Computed values

When orthorhombic ordered Zr0.5Ti0.5Si2 [Amm2, No. 38] is calculated with r²SCAN, the ⟨q_Bader⟩(Zr) is 1.41 e, the ⟨q_Bader⟩(Ti) is 1.27 e and the ⟨q_Bader⟩(Si) is -0.67 e.

We ran r2SCAN+rVV10 on triclinic C10H9NO3S [P-1, No. 2] and found that its ⟨q_Bader⟩(C) is 0.14 e, its ⟨q_Bader⟩(H) is 0.09 e, its ⟨q_Bader⟩(O) is -1.31 e, its ⟨q_Bader⟩(N) is -1.41 e and its ⟨q_Bader⟩(S) is 3.11 e.

We ran r²SCAN on monoclinic ZrAg9 [C2/m, No. 12] and found that its ⟨q_Bader⟩(Zr) is 1.60 e and its ⟨q_Bader⟩(Ag) is -0.18 e.

When tetragonal C12H36Cl2P4W [I-42m, No. 121] is calculated with r2SCAN+rVV10, the ⟨q_Bader⟩(W) is 1.18 e, the ⟨q_Bader⟩(C) is -0.64 e, the ⟨q_Bader⟩(P) is 1.66 e, the ⟨q_Bader⟩(H) is 0.03 e and the ⟨q_Bader⟩(Cl) is -0.69 e.

When orthorhombic Ca2PaH8 [Immm, No. 71] is calculated with r²SCAN, the ⟨q_Bader⟩(Ca) is 1.49 e, the ⟨q_Bader⟩(Pa) is 2.10 e and the ⟨q_Bader⟩(H) is -0.64 e.

We ran r²SCAN on tetragonal Sr2Ag4Zn3Sn [P-4m2, No. 115] and found that its ⟨q_Bader⟩(Sr) is 1.42 e, its ⟨q_Bader⟩(Ag) is -0.64 e, its ⟨q_Bader⟩(Zn) is -0.04 e and its ⟨q_Bader⟩(Sn) is -0.16 e.

We ran r²SCAN on LiPaCS [R-3m] and found that its ⟨q_Bader⟩(Li) is 0.88 e, its ⟨q_Bader⟩(Pa) is 2.24 e, its ⟨q_Bader⟩(C) is -1.64 e and its ⟨q_Bader⟩(S) is -1.47 e.

When orthorhombic Pt2CdGe [Pmmn, No. 59] is calculated with r²SCAN, the ⟨q_Bader⟩(Pt) is -0.67 e, the ⟨q_Bader⟩(Cd) is 0.56 e and the ⟨q_Bader⟩(Ge) is 0.79 e.

We ran r2SCAN+rVV10 on LiPbP [R-3m] and found that its ⟨q_Bader⟩(Li) is 0.87 e, its ⟨q_Bader⟩(Pb) is 0.55 e and its ⟨q_Bader⟩(P) is -1.42 e.

When orthorhombic Rb2ZrSeS2 [Cmcm, No. 63] is calculated with r2SCAN+rVV10, the ⟨q_Bader⟩(Rb) is 0.82 e, the ⟨q_Bader⟩(Zr) is 2.07 e, the ⟨q_Bader⟩(Se) is -1.20 e and the ⟨q_Bader⟩(S) is -1.26 e.

We ran r²SCAN on tetragonal K3Cd16 [P4/nnc, No. 126] and found that its ⟨q_Bader⟩(K) is 0.74 e and its ⟨q_Bader⟩(Cd) is -0.14 e.

We ran r²SCAN on tetragonal La4Mg3Ni [P4/mmm, No. 123] and found that its ⟨q_Bader⟩(La) is 0.77 e, its ⟨q_Bader⟩(Mg) is -0.52 e and its ⟨q_Bader⟩(Ni) is -1.52 e.